formula & symmetry & case & theory & remark & result & experimental value \\
\hline
InTaO4 & F-43m & - & DFT (r2SCAN) & - & lowest q = 0 optical phonon frequency ν$_{opt}$ (minus sign if imaginary) 16.42 cm^-1; direction-averaged optical dielectric constant 2.199; directionally averaged long-wavelength refractive index 1.483; Δn (n$_{e}$ − n$_{o}$) 0.000 & - \\
SrYAgS3 & Cmcm & - & PET-OMat-S (machine-learned potential) & - & lowest q = 0 optical phonon frequency ν$_{opt}$ (minus sign if imaginary) 42.91 cm^-1 & - \\
Ni$_{2}$AuGa & #123 & - & hybrid DFT (HSE06) & - & lowest q = 0 optical phonon frequency ν$_{opt}$ (minus sign if imaginary) 93.11 cm^-1 & - \\
L12 Pt$_{3}$Sn & #221 & (001) biaxial strain, ε = +1% & PET-OMat-S (machine-learned potential) & - & lowest q = 0 optical phonon frequency ν$_{opt}$ (minus sign if imaginary) 74.04 cm^-1 & - \\
NiTaF6 & Fm-3m & - & DFT (r2SCAN) & doubtful: the run may have ended in a false, metastable or unconverged electronic or spin state & lowest q = 0 optical phonon frequency ν$_{opt}$ (minus sign if imaginary) -1010 cm^-1 & - \\
RhO$_{2}$F$_{6}$ & #2 & under 8 GPa & r2SCAN+D3(BJ) & - & lowest q = 0 optical phonon frequency ν$_{opt}$ (minus sign if imaginary) 104.2 cm^-1 & - \\
Al2PAs & P3m1 & - & DFT (PBEsol) & - & lowest q = 0 optical phonon frequency ν$_{opt}$ (minus sign if imaginary) 82.38 cm^-1; average κ$_{L}$ at 300 K 44.74 W/(m K); phonon thermal conductivity perpendicular to the c-axis at 300 K 49.45 W/(m K); lattice thermal conductivity κ$_{L}$ along c at 300 K 35.33 W/(m K); Tr(κ$_{L}$)/3 at 300 K with zero isotopic mass variance 44.74 W/(m K) & - \\
HgPb$_{3}$S$_{2}$Se$_{2}$ & #25 & - & DFT (r2SCAN) & - & lowest q = 0 optical phonon frequency ν$_{opt}$ (minus sign if imaginary) -27.70 cm^-1 & - \\
Mg$_{3}$ZnSTe$_{3}$ & #160 & - & DFT (PBEsol) & - & lowest q = 0 optical phonon frequency ν$_{opt}$ (minus sign if imaginary) 29.32 cm^-1; direction-averaged optical dielectric constant 6.144; directionally averaged long-wavelength refractive index 2.479 & - \\
CuPt$_{3}$Al$_{8}$ & #221 & - & hybrid DFT (HSE06) & - & lowest q = 0 optical phonon frequency ν$_{opt}$ (minus sign if imaginary) 106.0 cm^-1 & - \\
Cu$_{4}$Zn$_{2}$Si$_{2}$Se$_{5}$S$_{3}$ & #1 & shear strain of +2.25% between the [001] and [100] directions & DFT (PBEsol) & - & lowest q = 0 optical phonon frequency ν$_{opt}$ (minus sign if imaginary) 51.54 cm^-1 & - \\
In$_{5}$AlP$_{4}$Sb$_{2}$ & #156 & +1.5% [1$\bar{1}$00] uniaxial strain & SevenNet-l3i5 (machine-learned potential) & - & lowest q = 0 optical phonon frequency ν$_{opt}$ (minus sign if imaginary) 21.62 cm^-1 & - \\
cubic Sr2ScRuO6 & Fm-3m, cubic & at the lattice parameters of Ba2ScRuO6 & DFT (PBEsol) & - & lowest q = 0 optical phonon frequency ν$_{opt}$ (minus sign if imaginary) -111.7 cm^-1 & - \\
CaNb2O6 & C2/m & - & DFT (PBEsol) & - & lowest q = 0 optical phonon frequency ν$_{opt}$ (minus sign if imaginary) 139.7 cm^-1; direction-averaged optical dielectric constant 4.290; directionally averaged long-wavelength refractive index 2.071 & CaNb2O6 (fersmite, Pbcn): refractive index = 2.1 (single crystal, middle principal value) \\
LiAg$_{2}$SbS$_{4}$ & #82 & +1% [110] uniaxial strain, lateral dimensions fixed & DFT (PBEsol) & - & lowest q = 0 optical phonon frequency ν$_{opt}$ (minus sign if imaginary) 28.71 cm^-1 & - \\
MgMo$_{2}$Rh$_{3}$ & #123 & - & DFT (PBEsol) & - & lowest q = 0 optical phonon frequency ν$_{opt}$ (minus sign if imaginary) 92.47 cm^-1 & - \\
BaCo$_{2}$Sb$_{2}$ & #139 & in the unit cell of BaRh$_{2}$Sb$_{2}$ & PET-OMat-S (machine-learned potential) & - & lowest q = 0 optical phonon frequency ν$_{opt}$ (minus sign if imaginary) 60.57 cm^-1 & - \\
PbSiP$_{2}$ & #122 & in the unit cell of CdSiP$_{2}$ & DFT (PBEsol) & - & lowest q = 0 optical phonon frequency ν$_{opt}$ (minus sign if imaginary) -90.15 cm^-1 & - \\
BaLa$_{2}$SnO$_{6}$ & #146 & - & DFT (r2SCAN) & - & lowest q = 0 optical phonon frequency ν$_{opt}$ (minus sign if imaginary) 82.84 cm^-1; direction-averaged optical dielectric constant 4.021; directionally averaged long-wavelength refractive index 2.005; Δn (n$_{e}$ − n$_{o}$) -0.070 & - \\
Ti$_{6}$NbMoGe$_{4}$ & #12 & - & DFT (r2SCAN) & - & lowest q = 0 optical phonon frequency ν$_{opt}$ (minus sign if imaginary) 98.14 cm^-1 & - \\
LiLaAg2 & R-3m & - & hybrid DFT (HSE06) & - & lowest q = 0 optical phonon frequency ν$_{opt}$ (minus sign if imaginary) 91.03 cm^-1 & - \\
Ag$_{2}$TiCrS$_{4}$ & #10 & in the unit cell of Na$_{2}$TiCrS$_{4}$ & DFT (PBEsol) & - & lowest q = 0 optical phonon frequency ν$_{opt}$ (minus sign if imaginary) -52.50 cm^-1 & - \\
BaAl2O4 & C2 & -2.4% uniaxial strain along [001] & DFT (r2SCAN) & - & lowest q = 0 optical phonon frequency ν$_{opt}$ (minus sign if imaginary) 35.84 cm^-1; direction-averaged optical dielectric constant 2.859; directionally averaged long-wavelength refractive index 1.691 & unstrained BaAl2O4 (P63): refractive index = 1.683 (at 589 nm) \\
CuNb$_{5}$ & #65 & - & DFT (r2SCAN) & - & lowest q = 0 optical phonon frequency ν$_{opt}$ (minus sign if imaginary) 110.5 cm^-1 & - \\